amorphous In-Ga-Zn oxide (In:Ga:Zn = 3:1:2), In atom (bonded to 5 O; 3.44 Å from the defect) at interstitial H (charge +1; as a hydroxyl; nearest metals Zn at 2.5 Å, In at 2.7 Å, Ga at 2.8 Å, Ga at 3.0 Å and In at 3.1 Å) by HSE06 on r2SCAN geometries (remark: such values missed their lab check, which had only other elements; a learned potential made the glass; the structure isn't a minimum in HSE06; the sign means little, as η is near 1) -> ¹¹⁵In quadrupolar coupling constant C_Q -325 MHz
electron-impact production of H⁺ from gaseous SnH with neutral Sn and 2 free electrons in the final state by B2GP-PLYP-D3(BJ)//ωB97X-D3(BJ) (remark: not checked against measurements; an atom's spin-orbit lowering may be too small) -> 0 K thermochemical threshold energy 16.03 eV
Si2N2O (Cmc21), C-vacancy pair (C(N)–V(N)), charge +3, spin 1/2, about C1 symmetry, nucleus: Si with 1 O at 1.56 Å, 1 N at 1.64 Å and 1 C at 1.75 Å, 1.75 Å from the atom with the most spin by HSE06 -> integrated spin magnetization in the atom's Voronoi volume 0.018 electrons, s-projected spin magnetization within the atom's PAW sphere -0.006 electrons, atomic p spin population ρp (PAW sphere) -0.004 electrons, integrated d spin density inside the atomic PAW sphere 0.013 electrons
amorphous In-Ga-O with In:Ga = 3:1, O atom (neighbours In at 2.12 Å (which has 5 O), In at 2.13 Å (5 O), In at 2.21 Å (5 O), In at 2.44 Å (6 O); 1.59 Å from the defect) at an O vacancy (charge +2; the missing O was bonded to 3 In; nearest metals In at 2.3 Å, In at 2.4 Å, In at 2.5 Å, In at 2.8 Å and Ga at 3.7 Å), spectrum broadened by 1 eV, photon energies calibrated using the experimental ZnO peak by r2SCAN with a full core hole (remark: not checked against measurements; a learned potential made the glass) -> O K-edge σ_abs at peak 1 of 5 1.24 Mb, O K-edge XANES peak height (absolute cross section, 2nd of 5 peaks) 0.63 Mb, O K-edge XAS peak height (absolute cross section, 3rd of 5 peaks) 0.52 Mb, O K-edge NEXAFS peak height (absolute cross section, 4th of 5 peaks) 0.41 Mb, O K-edge NEXAFS peak height (absolute cross section, 5th of 5 peaks) 0.39 Mb
gas-phase dissociative ionization e⁻ + GaHEt → GaEt + H⁺ + 2 e⁻ by PBE0-D3(BJ)//ωB97X-D3(BJ) (remark: not checked against measurements) -> 0 K thermochemical threshold energy 15.30 eV
amorphous Si3N4, surface groups: 4.3 NH2/nm² + 4.3 NH/nm², MoO2Cl2 adsorbed on a full inhibitor layer of 1,2-ethanedithiol (bound by ethanedithiol + NH2* → C2H5S2* + NH3; 3.4 per nm²), less one molecule per cell,, surface cell area 1.16 nm² by HSE06-D3(BJ)//r2SCAN+rVV10 (remark: not checked against measurements; one patch of a glass that a learned potential made; the reference layer relaxed to a lower form; the slab has a lower form) -> E_ads of the molecule (negative = bound) -1.09 eV
N on Se's site beside N on Se's site in the same plane in free-standing monolayer 2H-WSe2 by r2SCAN+rVV10 (remark: such values missed their lab check) -> (0/-) charge transition level above the VBM 0.86 eV, (0/-) charge transition level below the CBM 0.84 eV, Fermi-level position of the 0/-1 charge-state transition, with the vacuum level as zero -4.48 eV, (-/2-) charge transition level above the VBM 1.77 eV, (-/2-) charge transition level below the CBM -0.07 eV, Fermi-level position of the -1/-2 charge-state transition, with the vacuum level as zero -3.57 eV
gaseous ZnMe(NSi2H6)⁻, doublet, anion of: (disilylamido)(methyl)zinc by ωB97X-D3(BJ) -> net atomic charge of zinc in the Hirshfeld scheme 0.11 e, sum of Hirshfeld atomic charges over the CH3 ligand -0.38 e, Hirshfeld charge on the disilylamido ligand -0.73 e, Hirshfeld ρs(Zn) 0.69, Hirshfeld spin on the Me ligand 0.13, Hirshfeld spin population on the disilylamido ligand 0.17